NbWSi4 (C2/m), (1 0 0)-oriented surface, 8.0 Å film
functional: DFT (PBE)
average DOS within approximately ±0.2 eV of the Fermi level: 0.584 states/eV per atom

SrRuO3 (Imma)
functional: r2SCAN meta-GGA
lattice parameter a: 5.527 Å
length of lattice vector b: 7.812 Å
cell length c: 5.621 Å

CsCrCl3 (C2/m)
functional: r2SCAN meta-GGA
remark: not the ground state
net spin moment: 0.80 μB per atom

TiWGe2Si2 (C2), (1 0 0)-oriented surface, 4.2 Å film
functional: DFT (PBEsol)
work function φ: 4.70 eV

RhCoAl2 (P4/mmm), (1 1 0)-oriented surface, 8.3 Å film
functional: WC
theoretical energy gap: 0.00 eV

BN (Cmc21), under -3% of biaxial strain in the (10-10) plane
functional: DFT (PBEsol)
lattice parameter a: 2.466 Å
length of lattice vector b: 4.434 Å
cell length c: 4.079 Å

ScGaN2 (P3m1), (11-20)-oriented surface, 6.8 Å film
functional: DFT (PBEsol)
ionization potential: 4.50 eV

HfVN2 (P-6m2), (11-20)-oriented surface, 8.8 Å film
functional: vdW-DF-cx
remark: doubtful: it includes the strain energy of another functional's geometry
surface formation energy: 2.58 J m⁻²

BP (P63/mmc), sheet, 5 layers
functional: rev-vdW-DF2
cleaving energy: 0.40 J m⁻²

SnSiGe2O8 (P-1)
functional: SevenNet-0 (machine-learned potential)
volume per atom: 10.0 Å^3/atom

TiTaCo6 (P4/mmm), V_{Co} (q = 0) (next to 8 Co and 4 Ti), 32-atom cell, from the pure elements
functional: MS2
remark: doubtful: it includes the strain energy of another functional's geometry
E_form: 2.81 eV

Sn2Si4C3Ge3 (Cm)
functional: PET-OMat-S (machine-learned potential)
volume per atom: 17.3 Å^3/atom

Hf2ZrSSe5 (Cm), two-dimensional (2D) nanosheet, 1 layer
functional: r2SCAN+D3(BJ)
theoretical smallest direct gap: 1.081 eV

Mn3BiO8 (R-3m), F_{O} (next to 3 Mn), 1 in 16
functional: DFT (PBE)
remark: doubtful
relative variation of the volume per atom: 3.078 %

MgZnO2 (P3m1), Ga_{Zn} (site 3 of 3), 16.7% Ga
functional: DFT (PBEsol)
lattice parameter a: 3.287 Å
cell length c: 15.40 Å
⟨dNN⟩ (dopant site, 4-fold coordination): 1.975 Å
relative variation of the volume per atom: 1.267 %

Bi2Sb2SeTe5 (C2/m), two-dimensional (2D) nanosheet, 1 layer
functional: rev-vdW-DF2
ionization potential: 5.38 eV

Sn3PbSe4 (Pm-3m)
functional: rev-vdW-DF2
theoretical gap between the highest occupied and lowest unoccupied levels: 0.000 eV

metacinnabar (mercury sulfide), (1 1 0)-oriented surface, 8.4 Å film
functional: WC
electron affinity χ: 4.38 eV

Ni3Al4 (C2/m), (1 1 0)-oriented surface, 3.6 Å film
functional: DFT (PBE)
remark: doubtful: it includes the strain energy of another functional's geometry
surface formation energy: 1.60 J m⁻²

Mg8ZnCdO10 (C2/m)
functional: DFT (PBE)
average bond length from Zn to its 6 closest atoms: 2.176 Å
average bond length from Cd to its 6 closest atoms: 2.285 Å

PtPd2Hg (C2/m), (010) surface, 7.3 Å film
functional: DFT (PBE)
theoretical energy gap: 0.00 eV

MgCr2O4 (magnesium chromite) (I41/amd), F_{O}, 1 in 16
functional: DFT (PBEsol)
net magnetic moment of the simulation cell (spin only): 0.964 Bohr magnetons
largest local spin magnetic moment μ_spin: 2.522 Bohr magnetons

LuS (P63/mmc), (10-10) surface, 18.8 Å film
functional: BLYP
remark: doubtful
total DOS at the Fermi energy: 0.678 states/eV per atom

LiLaIn3Ga3 (P-4m2)
functional: revPBE+D3(BJ)
average DOS within approximately ±0.4 eV of the Fermi level: 0.439 states/eV per atom